Crystal & Space group & Case & Functional & Remark & Result \\
\hline
tetragonal GeSiC$_{2}$ & P$\bar{4}$m2, #115 & at 2 GPa & HSE06 & - & theoretical E$_{gap}$ 2.31 eV \\
trigonal Cd$_{2}$OS & P3m1, #156 & at 2 GPa & SevenNet-l3i5 (machine-learned potential) & without LO-TO splitting & highest-frequency Γ mode without LO–TO splitting 387 1/cm \\
cubic Mo$_{3}$Ni & Pm$\bar{3}$n, #223 & - & LDA & - & theoretical E$_{gap}$ 0.00 eV \\
BaCuAs & P-6m2 & on the lattice of BaCuP & r²SCAN & - & softest optical mode frequency at q = 0 (negative if unstable) 110.5 1/cm \\
monoclinic Sr$_{2}$Ca$_{2}$Mg$_{2}$As$_{3}$P & Cm, #8 & - & HSE06 & - & theoretical E$_{gap}$ 1.63 eV \\
tetragonal HfCu & P4/nmm, #129 & lattice fixed to that of HfPd & GGA-PBEsol & without LO-TO splitting & highest-frequency Γ mode without LO–TO splitting 157 1/cm \\
CaSnSe2 & R-3m & - & GGA-PBEsol & - & E$_{form}$ -1.19 eV atom⁻¹ \\
tetragonal Sn$_{3}$Si$_{7}$ & I$\bar{4}$m2, #119 & -0.5% (001) biaxial strain & GFN1-xTB (tight binding) & - & mean atomic volume 24.8 Å³/atom \\
KRb3Br4F4 & Amm2 & - & r2SCAN+D3(BJ)-ATM & - & reciprocal of the direction-averaged inverse hole effective mass 2.056 m₀ \\
Ga3Al2P3Sb2 & Imm2 & - & PET-OMat-S (machine-learned potential) & - & θ$_{D}$ from elastic constants 346.2 K \\
tetragonal HgMg$_{4}$S$_{5}$ & I$\bar{4}$m2, #119 & - & SCAN+rVV10 & - & theoretical E$_{gap}$ 2.31 eV \\
L12 Au$_{3}$Cu & - & -1% (110) biaxial strain & LDA & doubtful: the k-mesh, or the interpolation on it, may be too coarse & D(E) averaged from about 0.2 eV below to about 0.2 eV above E$_{F}$ 0.284 states/eV per atom; average band velocity magnitude at E$_{F}$ 8.473 10⁵ m/s \\